SnNb8 (I4/mmm, No. 139) by r2SCAN => elastic constant (C11) 195 GPa, elastic constant (C12) 166 GPa, elastic constant (C13) 137 GPa, elastic constant (C33) 232 GPa, elastic constant (C44) 45.3 GPa, elastic constant (C66) 26.4 GPa
InCuO3 (R3m, No. 160) by r2SCAN => states at the Fermi level 0.34 per eV per atom
Zn2Pt4HfMg (P4/mmm, No. 123) by r2SCAN => unscreened plasma energy of free electrons 5.84 eV, least unscreened plasma energy over polarisations 2.94 eV, lowest plasmon 13.45 eV, plasmonic quality −ε1/ε2 at 633 nm 0.19, sunlight absorbed by an opaque piece 38 %, daylight through a 10 nm film 28 %
CsCr5Te8 (C2/m) by r²SCAN+rVV10 => sizes of spin moments (with spin-orbit coupling, Cr) 3.21 μB, sizes of spin moments (with spin-orbit coupling, Te) 0.17 μB, net spin moment (with spin-orbit coupling) 15.18 μB per formula unit